Formula  Space group  System  Method  Result
HfZr$_{2}$TiO$_{8}$  P2  P2-ordered, unlike-pair fraction 75%  GGA-PBEsol  volume 13.4 Å³ per atom
GaBNP  P-6m2  -  rVV10  formation energy -0.10 eV per atom
CaOsS3  Pnma  -  MACE-MPA-0 (machine-learned potential)  formation energy -0.75 eV per atom
CrVO$_{3}$  R3c  +1.5% shear, axes [1-100] and [11-20]  LDA  magnetic moment 0.20 μB per atom